DFT results

zinc-blende mercury(II) sulfide ([111] axis strained by -3.6%, remaining dimensions unchanged) was studied in r²SCAN, where its strain energy per atom equals 9.529 meV/atom and its σ_uniaxial (tensile > 0) equals -3.200 GPa.